* HBr* on Si-terminated NbSi$_2$(10-12): optB88-vdW//rev-vdW-DF2 (remark: the same calculation in rev-vdW-DF2 missed its lab check on binding energies) ΔG of adsorption at 200 °C and a pressure of 10 Pa, harmonic adsorbate model 0.71 eV, ΔG of adsorption at 300 °C and a pressure of 10 Pa, harmonic adsorbate model 0.92 eV, ΔG of adsorption at 400 °C and a pressure of 10 Pa, harmonic adsorbate model 1.12 eV
* CH$_3$OH* on Si-terminated IrSi(011) (setting with b < a < c): RPBE//rev-vdW-DF2 (remark: the same calculation in rev-vdW-DF2 missed its lab check on binding energies) ΔG of adsorption at 200 °C and a pressure of 10 Pa, harmonic adsorbate model 0.83 eV, ΔG of adsorption at 300 °C and a pressure of 10 Pa, harmonic adsorbate model 1.07 eV, ΔG of adsorption at 400 °C and a pressure of 10 Pa, harmonic adsorbate model 1.31 eV
* C$_2$H$_4$/β-Mo$_2$N(001) (mixed Mo/N termination): r2SCAN+rVV10//rev-vdW-DF2 (remark: the same calculation in rev-vdW-DF2 missed its lab check on binding energies) ΔG of adsorption at 200 °C and a pressure of 10 Pa, harmonic adsorbate model -0.55 eV, ΔG of adsorption at 300 °C and a pressure of 10 Pa, harmonic adsorbate model -0.30 eV, ΔG of adsorption at 400 °C and a pressure of 10 Pa, harmonic adsorbate model -0.05 eV
* MoO$_2$I* on Si-terminated Mo$_5$Si$_3$(110): RPBE//rev-vdW-DF2 (remark: the same calculation in rev-vdW-DF2 missed its lab check on binding energies) ΔG of adsorption at 200 °C and a pressure of 10 Pa, harmonic adsorbate model -1.24 eV, ΔG of adsorption at 300 °C and a pressure of 10 Pa, harmonic adsorbate model -0.93 eV, ΔG of adsorption at 400 °C and a pressure of 10 Pa, harmonic adsorbate model -0.61 eV
* SiCl$_4$(ads) on Si-terminated MoSi$_2$(112), tetragonal phase: optB88-vdW//rev-vdW-DF2 (remark: the same calculation in rev-vdW-DF2 missed its lab check on binding energies) ΔG of adsorption at 200 °C and a pressure of 10 Pa, harmonic adsorbate model 0.66 eV, ΔG of adsorption at 300 °C and a pressure of 10 Pa, harmonic adsorbate model 0.89 eV, ΔG of adsorption at 400 °C and a pressure of 10 Pa, harmonic adsorbate model 1.12 eV
* CH$_4$ on Ir(211): optB88-vdW//rev-vdW-DF2 (remark: the same calculation in rev-vdW-DF2 missed its lab check on binding energies) ΔG of adsorption at 200 °C and a pressure of 10 Pa, harmonic adsorbate model 0.68 eV, ΔG of adsorption at 300 °C and a pressure of 10 Pa, harmonic adsorbate model 0.86 eV, ΔG of adsorption at 400 °C and a pressure of 10 Pa, harmonic adsorbate model 1.04 eV
* C$_2$H$_4$ on Mo(321): optB88-vdW//rev-vdW-DF2 (remark: the same calculation in rev-vdW-DF2 missed its lab check on binding energies) ΔG of adsorption at 200 °C and a pressure of 10 Pa, harmonic adsorbate model -0.42 eV, ΔG of adsorption at 300 °C and a pressure of 10 Pa, harmonic adsorbate model -0.15 eV, ΔG of adsorption at 400 °C and a pressure of 10 Pa, harmonic adsorbate model 0.11 eV
* Al(CH$_3$CH(CH$_2$)CH$_3$)2F/RhAl(110) (Al/Rh termination): r2SCAN+rVV10//rev-vdW-DF2 (remark: the same calculation in rev-vdW-DF2 missed its lab check on binding energies) ΔG of adsorption at 200 °C and a pressure of 10 Pa, harmonic adsorbate model -0.94 eV, ΔG of adsorption at 300 °C and a pressure of 10 Pa, harmonic adsorbate model -0.63 eV, ΔG of adsorption at 400 °C and a pressure of 10 Pa, harmonic adsorbate model -0.32 eV